We ran GGA-PBEsol on the (110) face of InAgPdHf in F4̄3m (7.0 Å thin film) and found that its surface energy per unit area is 1.5 J m⁻².

We ran optPBE-vdW on the (001) face of NpAs in Fm3̄m (11.4 Å thin film) and found that its surface energy per unit area is 1.0 J m⁻².

We ran GGA-PBEsol on the (001) face of Ga₂PtHf₂ in C2/m (8.6 Å thin film) and found that its surface energy per unit area is 1.9 J m⁻².

When the (010) face of Mo₃Nb₂Ti in Cmm2 (6.8 Å thin film) is calculated with GGA-PBEsol, the surface energy per unit area is 2.7 J m⁻².

We ran PET-MAD-S 1.6 (machine-learned potential) on the (101̄0) face of Zn₆TaTi₂ in P6/mmm (12.6 Å thin film) and found that its surface energy per unit area is 1.7 J m⁻².

When the (110) face of CuPtCo in I4mm (11.3 Å thin film) is calculated with GGA-PBEsol, the surface energy per unit area is 2.3 J m⁻².

When the (100) surface of TaRh2Ni in I4/mmm (5.8 Å film) is calculated with r²SCAN, the surface energy per unit area is 2.6 J m⁻².

When the (112̄0) face of La₄Te₃S in R3̄m (4.4 Å thin film) is calculated with GGA-PBEsol, the surface energy per unit area is 0.8 J m⁻².

When the (010) surface of Zr3Ni2Si4 in C2/m (7.8 Å film) is calculated with SevenNet-l3i5 (machine-learned potential), the surface energy per unit area is 1.7 J m⁻².

We ran MEAM (force field) on the (112̄0) face of Cu₅Co₃ in R3̄m (6.2 Å thin film) and found that its surface energy per unit area is 1.6 J m⁻².

When the (010) face of W₂Si in Fddd (6.3 Å thin film) is calculated with r2SCAN+SOC (remark: doubtful: it includes the strain energy of another functional's geometry), the surface energy per unit area is 2.7 J m⁻².

We ran HSE06 on the (100) face of TaB₂ in I4₁/amd (7.9 Å thin film) (remark: doubtful: it includes the strain energy of another functional's geometry) and found that its surface energy per unit area is 2.6 J m⁻².

We ran HSE06 on the (001) face of Pd₂Ti in I4/mmm (12.9 Å thin film) (remark: doubtful: it includes the strain energy of another functional's geometry) and found that its surface energy per unit area is 1.7 J m⁻².

We ran EAM (force field) on the (0001) face of Co₃Ta in P6₃/mmc (4.1 Å thin film) and found that its surface energy per unit area is 2.0 J m⁻².

We ran HSE06 on the (100) face of Ru₂LaSiAs in I4mm (8.4 Å thin film) (remark: doubtful: it includes the strain energy of another functional's geometry) and found that its surface energy per unit area is 1.9 J m⁻².

We ran PBEsol+D3(BJ) on the (010) face of Ag₂GeS₂Te in Imm2 (11.9 Å thin film) (remark: doubtful: it includes the strain energy of another functional's geometry) and found that its surface energy per unit area is 0.5 J m⁻².

When the (100) face of MnNb₂Si₂ in P4/mbm (6.3 Å thin film) is calculated with HSE06 (remark: not the ground state; doubtful: it includes the strain energy of another functional's geometry), the surface energy per unit area is 2.7 J m⁻².

We ran HSE06 on the (110) face of Hg₂CdSe₂Te in Cmc2₁ (6.6 Å thin film) (remark: doubtful: it includes the strain energy of another functional's geometry) and found that its surface energy per unit area is 0.2 J m⁻².

We ran PET-OMat-S (machine-learned potential) on the (110) face of AlNi₂Mg in Fm3̄m (6.2 Å thin film) and found that its surface energy per unit area is 1.4 J m⁻².

We ran PET-OMAD-S+D3(BJ) (machine-learned potential) on the (010) face of CuYCaTe₃ in P2₁/m (6.3 Å thin film) and found that its surface energy per unit area is 1.1 J m⁻².

We ran r2SCAN+SOC on the (110) face of RuMoWV in F4̄3m (10.8 Å thin film) and found that its surface energy per unit area is 2.9 J m⁻².

We ran r²SCAN on the (110) face of Rh₅Y₄Ca in P4/mmm (9.6 Å thin film) and found that its surface energy per unit area is 1.4 J m⁻².

We ran r²SCAN on the (101) face of Sn₄Co in P4/nbm (8.3 Å thin film) and found that its surface energy per unit area is 0.6 J m⁻².

When the (010) face of Ag₂Au₄Pd₅ in P1̄ (9.6 Å thin film) is calculated with PET-MAD-S 1.6 (machine-learned potential), the surface energy per unit area is 1.4 J m⁻².

When the (11-20) surface of Li2ZrF6 in P-31m (10.0 Å film) is calculated with SevenNet-0 (machine-learned potential), the surface energy per unit area is 0.7 J m⁻².

When the (010) face of Bi₃PS₃ in P2₁/m (8.1 Å thin film) is calculated with GGA-PBEsol, the surface energy per unit area is 0.4 J m⁻².

We ran HSE12s on the (112̄0) face of ZrHfCSb in P3̄m1 (6.8 Å thin film) (remark: doubtful: it includes the strain energy of another functional's geometry) and found that its surface energy per unit area is 1.8 J m⁻².

We ran MS-PBEl on the (100) face of AlAg₂ in P4/nmm (7.1 Å thin film) (remark: doubtful: it includes the strain energy of another functional's geometry) and found that its surface energy per unit area is 1.0 J m⁻².

We ran PET-MAD-S 1.6 (machine-learned potential) on the (11-20) surface of Ba4SSe3 in R-3m (6.9 Å film) and found that its surface energy per unit area is 0.8 J m⁻².

We ran GGA-PBEsol on the (010) face of LaSrO₄ in Cm (8.1 Å thin film) and found that its surface energy per unit area is 0.7 J m⁻².

When the (110) face of CuAgYLa in P4mm (7.5 Å thin film) is calculated with SevenNet-l3i5 (machine-learned potential), the surface energy per unit area is 0.6 J m⁻².

When the (10-10) surface of La3IrNi2Zn3 in P-62m (6.2 Å film) is calculated with SevenNet-0 (machine-learned potential), the surface energy per unit area is 0.8 J m⁻².